Simulation summary

According to HSE06 hybrid DFT, Cs4Zn2SnGeTe8 [Cc] has a calculated minimum direct energy gap of 1.27 eV and a calculated band gap with SOC of 1.13 eV.